Calculated properties

F on O's site next to F on O's site in HfO2 (Pca21) (charge -1, spin 1/2, on the O site with 3 Hf at a mean 2.10 Å and the O site with 4 Hf at a mean 2.18 Å, about C1 symmetry, nucleus: Hf with 7 O at 2.03 to 2.27 Å, 5.87 Å from the atom with the most spin) was studied in PBEsol on HSE06 geometries (remark: hardly checked against measurements for such a metal; this charge is never the stable one; the electron may be partly the host's own; the orbital term is left out, and may be large; the isotropic part lacks core polarization), where its isotropic component of the ¹⁷⁷Hf hyperfine tensor equals 10.3 MHz and its ¹⁷⁷Hf dipolar HFC A_dip (A∥ = A_iso + 2A_dip) equals 0.36 MHz.